{"formula": "Cr2Ti2CN3", "sg": "Cmm2", "case": "+1.5% uniaxial strain along [001]", "xc": "r²SCAN", "atomic volume [Å3/atom]": 9.4}
{"formula": "AlIn4P4As", "sg": "R3m", "xc": "GGA-PBEsol", "atomic volume [Å3/atom]": 24.9}